First-principles data

Task: estimate the RPBE//r2SCAN+rVV10 result for the etch step (*Si)2CH2 + H(g) → (*Si)CH3 + *Si• (H• breaking the C-Si back bond, from the C side; once the site has reacted with 1 H2) on 4H-SiC(000-1) with a monolayer of H (one on each outermost C atom) (0.98 nm² cell) (remark: r2SCAN+rVV10 missed its lab check on barriers; a lower path may exist; for an etchant aimed at that atom, though a free one may go elsewhere; on the hexagonally stacked one of this polytype's two terraces; semilocal DFT tends to lower or remove radicals' barriers).
Answer: forward barrier from the adsorbed state 0.27 eV, energy of the transition state with respect to the infinitely separated reactants 0.34 eV, back-reaction barrier 2.02 eV and overall activation energy (maximum energy increase from any state to any subsequent state) 0.34 eV

Task: estimate the HSE result for a single O2 molecule in an interstitial position in amorphous 1:1 In-Ga oxide (remark: a learned potential made the glass; not checked against measurements; only 4 of 8 sites gave a value; it may sooner change its charge at most sites; a lower hop is often missed; one hop doesn't show how mobile it is; the sites that gave a value needn't be typical).
Answer: spread (1σ) over sites adjacent to voids in the lowest barrier for an elementary O2 diffusion step at charge 0 0.57 eV

Task: estimate the r²SCAN result for migration of the Co interstitial in sinoite (Si2N2O) (path: the lowest for long-range travel along one line, charge 0) (remark: a rival form or path lies close; the supercell may bias an open shell's anisotropy; not checked against measurements).
Answer: minimum eigenvalue of ΔPij = Pij(saddle) − ⟨Pij(ground state)⟩, averaged over orientations, P being the elastic dipole tensor (positive for expansion) -2.1 eV, intermediate principal component of the activation elastic dipole, saddle point minus orientation-averaged ground state (positive if it expands the crystal) 0.4 eV and largest principal value of the saddle-point elastic dipole tensor relative to the orientationally averaged ground-state dipole tensor (positive for lattice expansion) 2.9 eV

Task: estimate the HSE06 on r2SCAN geometries result for an O atom (bonded to 2 In and 1 Zn; 2.45 Å from the defect) at an O vacancy with one H 2.2 Å away (charge -1; as H on metal; the missing O was bonded to 3 In and 1 Ga; the metals nearest to the vacant site are Ga at 1.6 Å, In at 2.2 Å, In at 2.5 Å, In at 2.5 Å and Ga at 3.4 Å) in amorphous indium gallium zinc oxide with an atomic ratio of In:Ga:Zn = 2:1:2 (remark: such values missed their lab check; a learned potential made the glass; it may ionize in a larger cell; metals trap two of the electrons, and in HSE06 such forms are almost never as stable as charge +1).
Answer: nuclear quadrupole coupling constant C_Q of ¹⁷O 4.89 MHz

Q: What does r²SCAN give for an O atom (bonded to 1 In and 2 Ga; 3.89 Å from the defect) at interstitial H (charge -1; as a hydroxyl; nearest metals Ga at 2.5 Å, Ga at 2.6 Å, In at 2.8 Å, In at 3.0 Å and In at 3.1 Å) in a-In-Ga-O (cation ratio In:Ga = 1:2) (remark: such values missed their lab check; a learned potential made the glass; metals trap two of the electrons, and in HSE06 such forms are almost never as stable as charge +1; includes a lasting rearrangement of the glass)?
A: The nuclear quadrupole coupling constant C_Q of ¹⁷O is 4.45 MHz and the EFG asymmetry parameter η is 0.33.

Q: What does harmonic transition-state theory on optB88-vdW//rev-vdW-DF2 give for the reaction Ru(CH2CHCHCH2)(PhEt)* + O* → Ru(CH2CHCHCH2)* + cyclo[C(CH2CH3)CH(O)CHCHCHCH]* on Ru(10-11) (PhEt: ethylbenzene) (remark: the same calculation in rev-vdW-DF2 missed its lab check on barriers; an adsorbate's ring lies on the surface, and has nearly left its metal; a lower path, on which other bonds change too, may exist; further bonds break past the saddle)?
A: The log10(kf/s⁻¹) at 200 °C, per site at unit coverages is -22.0, the log10(kf/s⁻¹) at 300 °C, per site at unit coverages is -15.6 and the log10(kf/s⁻¹) at 400 °C, per site at unit coverages is -11.1.

Q: What does harmonic transition-state theory on rev-vdW-DF2 give for the loss of H from Rh(acac)(CO)2* to give Rh(CH3C(O)CHC(CH2)O)(CO)2* and H* on Rh(111) precovered by Al at 11.4 per nm² (1.57 nm² cell, acac: acetylacetonate) (remark: this method missed its lab check on clean surfaces' barriers; the surface itself rearranges; a bond is so stretched that an adsorbate may be little more than its pieces; it may split as it lands; the layer has a lower arrangement that the search missed; the search may have missed a lower arrangement of the layer; may be too fast, as any rise to the separated fragments isn't counted; further bonds break past the saddle)?
A: The log10(kf/s⁻¹) at 200 °C is 0.9, the log10(kf/s⁻¹) at 300 °C is 3.1 and the log10(kf/s⁻¹) at 400 °C is 4.6.

Task: estimate the B2GP-PLYP-D3(BJ)//ωB97X-D3(BJ) result for the gas-phase dissociative ionization e⁻ + Se(NHMe)(NEtMe) → Se(NEtMe)⁺ + NHMe + 2 e⁻ (remark: not checked against measurements).
Answer: thermochemical threshold Eth(0 K) 9.47 eV

Q: What does HSE06 at r2SCAN's lattice give for substitutional Sb on the Si site complexed with an interstitial O atom (Sb(Si)–O(i)) in zinc-blende SiGe (an ordered alloy, charge -1, Cs symmetry, local vibrational mode: the highest of 8, an asymmetric Si-O-Si stretch)?
A: The vibrational wavenumber in the harmonic approximation using a cell with 64 sites and a single k point is 654 1/cm.

Task: estimate the RPBE result for a vacancy on an O site near the interface of SiO2 with polar-face 4H-SiC (structure model 3) (0.6 Å into the amorphous SiO2 from interface 1, the Si face, (0001), of 4H-SiC against SiO2, total charge 0, reaction: Si-Si + H2 → Si-H + H-Si) (remark: one path at one site in one model; not checked against measurements).
Answer: Ea (forward) 2.77 eV, back-reaction barrier, Eb,rev 1.18 eV and reaction energy, ΔE 1.59 eV

Q: What does rev-vdW-DF2//r2SCAN+rVV10 give for the reaction Zr(NMe2)4 → Zr(NMe2)3* + NMe2* (dissociative adsorption) on bare α-Al2O3(0001) (1.37 nm² cell) (remark: not checked against measurements)?
A: The reactant adsorption energy (negative if bound) is -5.91 eV and the ΔE_rxn relative to the separated reactants, best site found is -5.72 eV.

Q: What does HSE06-D3(BJ)//r2SCAN+rVV10 give for the etch step (*N)2(*NH)Si(OCH3) + H2O(g) → (*N)2(*NH)Si(OH) + CH3OH(g) (H2O replacing OCH3) on β-Si3N4(0001) with surface group densities of 6.0 nm⁻² for NH2 and 6.0 nm⁻² for NH (1.50 nm² cell) (remark: not checked against measurements)?
A: The reactant adsorption energy (negative if bound) is -0.48 eV, the E_rxn (non-interacting products minus non-interacting reactants) is -0.21 eV, the ΔE_rxn from isolated reactants to adsorbed products (before desorption) is -0.80 eV and the desorption energy of the gas-phase product is 0.58 eV.